Computed values

| Formula | Space group | Method | Remark | Highest Γ-point phonon frequency [1/cm] |
|---|---|---|---|---|
| TiRhCoSn | F-43m | PET-OMat-S (machine-learned potential) | not the ground state; without LO-TO splitting | 199 |
| Ni2Cu7 | P-31m | DFT (PBEsol) | without LO-TO splitting | 255 |
| Ge2SbS3 | P2_1/m | rVV10 | without LO-TO splitting | 340 |
| Hf2RuZn | P4/mmm | DFT (PBEsol) | without LO-TO splitting | 178 |